First-principles data

| compound | space group | system | functional | remark | surface energy [J/m2] |
|---|---|---|---|---|---|
| FeMoO₆Sr₂ | I4/m, no. 87 | (100) surface plane, 5.5 Å film | PBEsol+SOC | doubtful: it includes the strain energy of another functional's geometry | 0.9 |